Calculated properties

[HSE06 on a learned potential's paths] Cd8Te7Se [F-43m], Cd migration by the interstitial mechanism, charge: 2, path: the easiest: migration barrier = 0.54 eV
[hybrid DFT (HSE06)] ZrO2 [P21/c], Pd migration by the interstitial mechanism, monoclinic, charge +2: migration barrier in the (1 0 0) plane = 3.53 eV
[hybrid DFT (HSE06)] zincblende InP, migration of the W interstitial, singly positive, unpaired electrons: 1 (remark: The search reached its limit of time before it had tried every likely hop, so a lower path is likelier than usual; If the spin changes on the way, to 3 unpaired electrons, the barrier in r2SCAN could be as low as 0.95 eV; If the spin changes on the way, to 3 unpaired electrons, the barrier in HSE06 could be as low as 0.78 eV): migration barrier in all three dimensions = 1.11 eV
[DFT (r2SCAN)] diamond-cubic C [Fd-3m, No. 227], migration of the Mg interstitial, doubly positive: energy barrier for three-dimensional migration = 2.02 eV
[hybrid DFT (HSE06)] AlAs, Ca migration by the interstitial mechanism, zinc-blende, charge +2: migration barrier in all three dimensions = 1.51 eV
[r²SCAN+rVV10 on a learned potential's paths] GeAs2Te4 [R-3m, No. 166], Ge diffusion via vacancies, ion charge: 2, path: the easiest: migration barrier = 1.84 eV
[r²SCAN on a learned potential's paths] La3Ag2Ga [P4/mmm], La migration by the vacancy mechanism, path: the easiest: migration barrier = 0.06 eV
[DFT (r2SCAN)] MgO, Co migration by the interstitial mechanism, rock-salt, charge 0, unpaired electrons: 1 (remark: this method missed its lab check): migration barrier in all three dimensions = 0.10 eV